{"formula": "a-InGaZnO4:Cl_i", "case": "mean of the values at the individual sites", "xc": "DD-PBE0", "remark": "a learned potential made the glass; not checked against measurements; a lower hop is often missed; one hop doesn't show how mobile it is", "lowest barrier to a single site-to-site hop of Cl, q = -1 [eV]": 1.22}
{"formula": "V_O filled by one H in amorphous In-Al-O, In:Al = 2:1", "case": "mean of the values at the individual sites", "xc": "HSE06 (relaxed in HSE06)", "remark": "a learned potential made the glass; not checked against measurements; in r2SCAN it would probably ionise first at some sites", "min. hopping barrier (single hop), H moving among metals, charge state +1 [eV]": 1.19}
{"formula": "H_i in a-In-La-O (In:La = 5:1)", "case": "mean of the values at the individual sites", "xc": "HSE06 (relaxed in HSE06)", "remark": "a learned potential made the glass; not checked against measurements", "minimum single-hop proton migration barrier to another O, q = +1 [eV]": 0.65, "min. hopping barrier (single hop), H moving among metals, charge state -1 [eV]": 0.56}
{"formula": "O_i in a-In-Ga-O (In:Ga = 2:1)", "case": "mean over 3 sites with 2 In + 1 Ga around the defect's anion", "xc": "HSE06", "remark": "a learned potential made the glass; not checked against measurements; it may sooner change its charge at some sites; a lower hop is often missed", "lowest single-hop barrier (charge -2, the spare oxide ion moves on) [eV]": 1.00}
{"formula": "substitutional F at the O site in amorphous Ga2O3", "case": "mean over 8 sites with 2 Ga around the defect's anion", "xc": "HSE06", "remark": "a learned potential made the glass; not checked against measurements; a lower hop is often missed; one hop doesn't show how mobile it is", "lowest barrier to a single site-to-site hop of F, q = +1 [eV]": 1.61}
{"formula": "O-site Cl in amorphous In-Ga mixed oxide ([In]:[Ga] = 1:5)", "case": "mean of the values at the individual sites", "xc": "HSE06", "remark": "a learned potential made the glass; not checked against measurements; a lower hop is often missed; one hop doesn't show how mobile it is; the sites that gave a value needn't be typical", "lowest barrier to a single site-to-site hop of Cl, q = +1 [eV]": 2.08}
{"formula": "H_i in a-In-Sb-O (In:Sb = 5:1)", "case": "mean of the values at the individual sites", "xc": "r2SCAN", "remark": "a learned potential made the glass; not checked against measurements; in r2SCAN it would probably ionise first at some sites", "min. hopping barrier (single hop), H moving among metals, charge state -1 [eV]": 0.55}
{"formula": "oxygen vacancy in amorphous tin–zinc oxide (Sn:Zn atomic ratio 1:2)", "case": "averaged over 6 sites with 1 Sn and 2 Zn around the O site", "xc": "HSE06", "remark": "a learned potential made the glass; not checked against measurements", "smallest single-jump barrier for the vacancy to move, charge +2 [eV]": 0.64}
{"formula": "oxygen vacancy in amorphous indium–tin oxide (In:Sn atomic ratio 5:1)", "case": "averaged over 4 sites with 2 In and 1 Sn around the O site", "xc": "HSE06", "remark": "a learned potential made the glass; not checked against measurements", "smallest single-jump barrier for the vacancy to move, charge +2 [eV]": 0.93}
{"formula": "molecular N2 interstitial defect in amorphous InGaO (In/Ga = 1/2)", "case": "averaged over void-adjacent sites", "xc": "HISS", "remark": "a learned potential made the glass; not checked against measurements; a lower hop is often missed; one hop doesn't show how mobile it is", "E_mig of the lowest-barrier single jump of N2 at q = 0 [eV]": 1.81}
{"formula": "interstitial H in a non-crystalline In-Sn-Zn mixed oxide (In:Sn:Zn = 4:1:1 by moles of metal)", "case": "mean over 6 sites with 3 In around the hydroxyl's O", "xc": "HSE06", "remark": "a learned potential made the glass; not checked against measurements", "minimum single-hop proton migration barrier to another O, q = +1 [eV]": 0.54}
{"formula": "interstitial Cl in amorphous Ga-Zn oxide (Ga:Zn = 1:2)", "case": "mean over sites", "xc": "HSE06", "remark": "a learned potential made the glass; not checked against measurements; a lower hop is often missed; one hop doesn't show how mobile it is", "lowest barrier to a single site-to-site hop of Cl, q = -1 [eV]": 0.87}
{"formula": "H_i in a-Ga-Sn-O (Ga:Sn = 1:1)", "case": "mean of the values at the individual sites", "xc": "HISS", "remark": "a learned potential made the glass; not checked against measurements; only 5 of 12 sites gave a value", "minimum one-step migration barrier of H from a metal cation to a lattice oxygen, giving OH, in the -1 charge state [eV]": 0.86}
{"formula": "interstitial H in a non-crystalline Ga-Sn-Zn mixed oxide (Ga:Sn:Zn = 1:2:4 by moles of metal)", "case": "mean of the values at the individual sites", "xc": "HSE06 (relaxed in HSE06)", "remark": "a learned potential made the glass; not checked against measurements", "minimum single-hop proton migration barrier to another O, q = +1 [eV]": 0.74, "min. hopping barrier (single hop), H moving among metals, charge state -1 [eV]": 0.83}
{"formula": "an O vacancy holding one H in amorphous In-Sn-Zn oxide (In:Sn:Zn = 1:1:1)", "case": "mean over sites", "xc": "HSE06 (relaxed in HSE06)", "remark": "a learned potential made the glass; not checked against measurements; in r2SCAN it would probably ionise first at some sites", "minimum one-step migration barrier of H from a metal cation to a lattice oxygen, giving OH, in the +1 charge state [eV]": 1.20, "min. hopping barrier (single hop), H moving among metals, charge state +1 [eV]": 2.03}
{"formula": "interstitial H in amorphous In-Sc oxide (In:Sc = 5:1)", "case": "mean over sites", "xc": "HSE06 (relaxed in HSE06)", "remark": "a learned potential made the glass; not checked against measurements", "minimum single-hop proton migration barrier to another O, q = +1 [eV]": 0.64}